First-principles data

crystal & space group & system & theory & theoretical energy band gap [eV] & measured \\
\hline
Bi1 Sc3 Se2 Te4 & - & two-dimensional (2D) nanosheet & HSE06 & 1.43 & - \\
Ge1 N4 Pb2 Zr1 & Cm, No. 8 & -2% equibiaxial strain in (100) & HSE06@PBE & 2.35 & - \\
Ga8 Ge1 O16 Sn1 & P-1, No. 2 & -2% equibiaxial strain in (010) & HSE06@PBE & 4.15 & - \\
Ag1 Au1 Mg2 & Fm-3m, No. 225 & - & revPBE & 0.00 & - \\
θ-aluminum oxide & C2/m, No. 12 & uniaxial strain ∥ [010]: +1.6% & HSE06@PBE & 6.62 & unstrained Al2O3 (θ, C2/m): band gap = 7.4 eV \\
Al1 In1 N2 & P3m1, No. 156 & +1% equibiaxial strain in (0001) & PBE0 & 2.63 & Al0.5In0.5N (alloy, wurtzite, P63mc): optical gap = 2.56 eV (film, sputtered on sapphire, degenerate n-type 10^20-10^21 cm-3, Burstein-Moss shifted) \\
orthorhombic ZnSiN2 & Pna21 & - & HSE06@PBE & 4.67 & - \\
D023 zirconium trialuminide & I4/mmm, No. 139 & at p = 15 GPa & r2SCAN+rVV10 & 0.00 & ZrAl3 (tetragonal, I4/mmm) at ambient pressure: band gap = 0 eV (a metal, no gap) \\
InGaSb2 & P3m1 & -2.4% uniaxial strain along [11-20] & LDA & 0.00 & unstrained Ga0.5In0.5Sb (alloy, F-43m): band gap = 0.43 eV \\
Mo1 Nb1 Pt2 & Pm, No. 6 & +1% equibiaxial strain in (001) & LAK & 0.00 & - \\
Y3InN4 & R-3m & - & HSE06 & 1.93 & - \\
H1 Mo1 Zr1 & Amm2, No. 38 & - & LDA & 0.00 & - \\
manganese(II) sulfide (MnS) & I-4m2, No. 119 & -2.25% equibiaxial strain in (001) & PBEsol & 0.91 & - \\
Li3PS2Se2 & Fmm2 & -3% uniaxial strain along [001] & PBE & 1.67 & - \\
N3 Nb1 Ta1 Ti1 & Imm2, No. 44 & - & rSCAN & 0.00 & - \\
Cr1 N6 Nb3 Ti2 & P3m1, No. 156 & - & HSEsol & 0.00 & - \\